DFT results

Calculations on a ferroelectric o-phase (Pca21) Hf₀.₅Zr₀.₅O₂ (111) layer between two grounded Ru (0001) contacts (6 cation planes thick, ordered alloy, hcp Ru strained to fit the film, abrupt single-domain model, polarization counted from cubic fluorite, with Nb in place of all the outermost cations and 1/2 O added for each outermost cation at its top interface) with RPBE on r2SCAN+rVV10 geometries (remark: not checked against measurements; such voltages were far off in lab checks, mostly with the wrong sign) yield a built-in voltage (top electron barrier minus bottom, at zero displacement field) of -0.31 V.
Calculations on a single Al adatom on the mixed Al/Li-terminated (110) surface of L1_2-Al₃Li (most stable of the surface-atom displacements tried in the original surface cell) with DFT-r2SCAN (remark: not checked against measurements; its lowest form is Al on Li's site plus Li adatom; this form of the face wouldn't be stable in equilibrium) yield an effective formation energy (against the bulk, stoichiometric crystal at 300 °C) of 0.49 eV.
Calculations on a free-standing (010) film of 6 cation layers cut from monoclinic (P21/c) HfO2 (with 3 H2O taken up on each face per 26 Å² cell) with one-shot HSE06 on r2SCAN+rVV10 orbitals and geometries (remark: not checked against measurements; some molecules are loosely bound and turn easily; sensitive to the arrangement of H) yield a change in ionisation energy from the bare film (from the bulk band edge, mean of both faces) of -2.55 eV.
With DFT-HSE06, we obtain for N-site C in β-silicon nitride (minimum-energy configuration at every charge state) (remark: not checked against measurements) a lowest principal value of the elastic dipole (positive if it expands the crystal) (charge +1, Fermi level at the valence band top) of -13.2 eV, a middle principal value of the elastic dipole (positive if it expands the crystal) (charge +1, Fermi level at the valence band top) of 9.1 eV and a highest principal value of the elastic dipole (positive if it expands the crystal) (charge +1, Fermi level at the valence band top) of 9.1 eV.
Calculations on the gas-phase reaction Cu(hfac)(vtms) → Cu(vtms) + hfac (hfac: hexafluoroacetylacetonato, vtms: vinyltrimethylsilane) with r2SCAN-D4//PBE0-D3(BJ) (remark: not checked against measurements) yield a bond dissociation enthalpy at 298 K of 508.2 kJ/mol.
Calculations on the reaction O-H* + HfCp(NMe2)3 → O-Hf(C5H5)(NMe2)2* + HNMe2 (HfCp(NMe2)3 = (cyclopentadienyl)tris(dimethylamido)hafnium) at a full inhibitor layer of acetic acid (bound by AcOH + OH* → C2H3O2* + H2O; 3.4 per nm²), less one molecule per cell, on amorphous SiO2 with 4.1 OH per nm² (1.45 nm² cell) with ωB97M-V//r2SCAN+rVV10 (remark: not checked against measurements; from a constrained structure, not a true saddle; one patch of a glass that a learned potential made; the slab has a lower form) yield a transition-state energy (relative to the separated reactants) of -0.49 eV, an activation barrier (from the adsorbed state) of 0.52 eV and a shift of the transition-state energy by the inhibitor (inhibited less uninhibited surface, each at its best site) of 1.22 eV.
Calculations on gaseous Se(tBu)Cl (name: (tert-butyl)chloroselenium) with ωB97M-V without VV10//ωB97X-D3(BJ) (remark: not checked against measurements) yield a mean static electronic polarizability of 14.0 Å³.
With DD-PBE0 on r2SCAN+rVV10 geometries, we obtain for Ti-site-substituted CaTiO₃ in the perovskite structure (4 Zr per 8 f.u.) (SG P1, 1 SQS cell, unstressed) (remark: not checked against measurements) a calculated band gap of 4.82 eV.
Calculations on the reaction O-H* + Mo(PhEt)2 → O-Mo(PhEt)(PhEt·H)* (Mo(PhEt)2 = bis(ethylbenzene)molybdenum) at a full inhibitor layer of bis(dimethylamino)dimethylsilane (bound by SiMe2(NMe2)2 + H* → SiC4H12N* + C2H7N; 1.8 per nm²) on amorphous Al₂O₃ surface with an OH density of 7.2 nm⁻² (1.11 nm² periodic slab, gas held at 10 Pa) with transition-state theory on optB88-vdW//r2SCAN+rVV10 (remark: not checked against measurements; a spectator ligand has slipped on or left its metal; an unconfirmed saddle; crowded by its periodic images; one patch of a glass that a learned potential made; the slab has a lower form; with estimated vibrations) yield a log10 of the rate constant of the reaction from the adsorbed state in s⁻¹ (250 °C) of -17.1.
Calculations on the aqueous cleavage of the Si-N bond of Si(NH2)2F-NHSiH3 (a cluster model of silicon nitride) by OH⁻ (no further explicit waters, etchant at 1 mol/L, associative path) with ωB97M-V/SMD//B3LYP-D4 (remark: this method missed its lab check; the change with temperature is unreliable; with so few waters the separated reactants lie too high, so the etchant seems too reactive; ωB97M-V's Si-N barriers are far below those from measured etch rates) yield a Gibbs energy barrier at 80 °C (largest rise from the reactants or any minimum reached first) of 73.3 kJ/mol and a log10 of the Eyring rate per bond in s⁻¹ (80 °C, 1 mol/L of etchant) of 2.0.
Calculations on a Zn atom (bonded to 4 O at 1.88 to 2.22 Å) in amorphous InGaZnO4 (cooled at 3 K/ps) (defect-free, quenched sample 2) with r2SCAN with semicore states (remark: such values missed their lab check; a learned potential made the glass) yield a quadrupole coupling C_Q of ⁶⁷Zn of 32.9 MHz.
Calculations on a metal-ferroelectric-metal stack of (001)-oriented P4mm PbZr₀.₅Ti₀.₅O₃ and Ag(001) electrodes at zero bias (17 cation planes thick, ending in (Zr,Ti)O2, ordered alloy, fcc Ag strained to fit the film, abrupt single-domain model, at the interface that the polarization points away from) with r2SCAN+rVV10 (remark: not checked against measurements) yield a distance from the film's outermost cations to the electrode's first plane of 2.58 Å, a buckling of the electrode's first plane of 0.00 Å, a Bader charge of the nearer half of the electrode of 2.09 e/nm², a mean Bader charge of the film's outermost O of -1.22 e and a greatest height of the film's O beyond its outermost cations of 0.34 Å.
Calculations on a Zn atom (bonded to 4 O; 2.52 Å from the defect) at interstitial H (charge +1; as a hydroxyl; nearest metals Zn at 2.5 Å, Zn at 2.5 Å, Zn at 2.5 Å, Zn at 2.6 Å and Zn at 2.7 Å) in amorphous In-Zn oxide (In:Zn = 1:5) with DFT-r2SCAN (remark: not checked against measurements; a learned potential made the glass; without the cell's charged background, about 0.2 eV higher per unit of positive charge; with the core hole its sign may differ) yield an initial-state Zn 1s binding-energy shift (relative to its element's mean in the defect-free film) of 0.24 eV and an initial-state Zn 1s binding-energy shift (relative to the same atom without the defect) of 0.17 eV.
With r2SCAN+rVV10, we obtain for Ti-site-substituted SrTiO₃ in the perovskite structure (4 Zr per 8 f.u.) (one quasi-random cell, stress-free, space group Cc) (remark: not checked against measurements) a share of O in the valence band edge of 0.98, a share of Ti in the conduction band edge of 0.83, a share of Zr in the conduction band edge of 0.08 and a share of O in the conduction band edge of 0.07.
With ωB97M-V/C-PCM//B3LYP-D4, we obtain for the reaction in which H₂PO₄⁻ helps water split the Si–N bond of the silicon nitride model fragment Si(NH₂)₂F-NHSiH₃ in an aqueous medium (3 additional explicit H₂O, etchant at 1 mol L⁻¹, associative reaction path) (remark: this method missed its lab check; the change with temperature is unreliable; ωB97M-V's Si-N barriers are far below those from measured etch rates) a log10 of the Eyring rate per bond in s⁻¹ (80 °C, 1 mol/L of etchant) of 5.4 and a log10 of the Eyring rate per bond in s⁻¹ (160 °C, 1 mol/L of etchant) of 4.9.
Calculations on the aqueous oxidation of the Si-H bond of Si-H at a corner of a ten-atom cage cut from silicon and capped with H, as on a (111) face (a cluster model of silicon) by H2O2 (etchant conc. 1 M, 3 added explicit waters, alternate to the lowest path located, single-step oxidation mechanism) with r2SCAN-D4/SMD//B3LYP-D4 (remark: this method missed its lab check) yield a Gibbs energy barrier at 25 °C (largest rise from the reactants or any minimum reached first) of 92.3 kJ/mol.